At the r2SCAN level, monoclinic Zr2Rh2Ga3 (space group C2/m) shows a single-crystal elastic constant C44 of 96.6 GPa, a single-crystal elastic constant C55 of 79.5 GPa, a single-crystal elastic constant C66 of 54.5 GPa, a single-crystal elastic constant C15 of 10.6 GPa, a single-crystal elastic constant C25 of -16.5 GPa and a single-crystal elastic constant C35 of 18.3 GPa.

At the r2SCAN level, rhombohedral NaLi2TlCl6 (space group R3) shows an in-plane electron effective mass m*ab of 1.3 m₀ and an effective mass of electrons along the crystallographic c axis of 1.4 m₀.